First-principles data

- HfSnGe<sub>2</sub>O<sub>8</sub> [Pmmm]: PET-MAD-S 1.6 (machine-learned potential) wavenumber of the lowest-lying optical phonon at the Brillouin zone centre (negative if imaginary) 90.60 cm-1, average lattice thermal conductivity at room temperature 22.69 W m-1 K-1, average κ<sub>L</sub> at room temperature (isotopically pure) 23.23 W m-1 K-1
- PtPdSe<sub>4</sub> [C2/m], -1.5% biaxial strain in the (100) plane: rVV10 atomic volume 21 A^3/atom
- Al<sub>5</sub>P<sub>4</sub>As [Imm2]: r2SCAN meta-GGA harmonic average of the effective mass of holes over crystal directions 0.449 m_0, G<sub>H</sub> 50.80 GPa, modulus of elasticity (Hill average) 127.8 GPa, VRH Poisson's ratio 0.258, theoretical Vickers hardness (H<sub>v</sub>, empirical model) 7.670 GPa
- Pb<sub>2</sub>Hg<sub>4</sub>Se<sub>3</sub>S<sub>3</sub> [P1], +3% biaxial strain in the (001) plane: BEEF-vdW (remark: doubtful: it relaxed to a cell whose proportions differ from the given one's by over 8%) atomic volume 33 A^3/atom
- Ga<sub>2</sub>PSb [Cm], on the lattice of Ga2AsSb: PET-OMAD-S (machine-learned potential) (remark: without LO-TO splitting) highest optical phonon frequency at Γ 316 cm-1
- alpha-VIr [Cmmm], -1% uniaxial strain along [100]: SG4 (remark: doubtful: the average over energy may be far from the value at the Fermi level itself, and can even change the other way) DOS within ~0.2 eV of E<sub>F</sub> 0.675 states/eV per atom
- Ta<sub>3</sub>Mn<sub>3</sub>Ir<sub>3</sub>AlTl<sub>2</sub> [Imm2]: r2SCAN+rVV10 E<sub>mix</sub> (ref. TaMnIrAl and TaMnIrTl, both F-43m) -0.802 meV atom⁻¹
- Be<sub>2</sub>HgZnSe<sub>4</sub> [P3m1]: PET-OMat-S+D3(BJ) (machine-learned potential) G<sub>H</sub> 24.09 GPa, modulus of elasticity (Hill average) 64.10 GPa, C<sub>11</sub> 93.24 GPa, C<sub>12</sub> 41.02 GPa, C<sub>13</sub> 39.47 GPa, C<sub>33</sub> 153.5 GPa